{"compound": "amorphous HfO2 with 6.7 OH per nm²", "system": "reaction O-H* + ZrCl4 → O-ZrCl3* + HCl at a full inhibitor layer of aniline (bound by aniline + OH* → C6H6N* + H2O; 4.2 per nm²), less one molecule per cell,, 1.19 nm² cell", "method": "r²SCAN+rVV10", "remark": "not checked against measurements; one patch of a glass that a learned potential made", "transition-state energy (relative to the separated reactants) [eV]": -0.46, "activation barrier (from the adsorbed state) [eV]": 1.24, "shift of the transition-state energy by the inhibitor (inhibited less uninhibited surface, each at its best site) [eV]": 1.22, "reaction energy (from the separated reactants to the adsorbed products) [eV]": -0.68, "reaction energy (from the separated reactants to the separated products) [eV]": -0.96}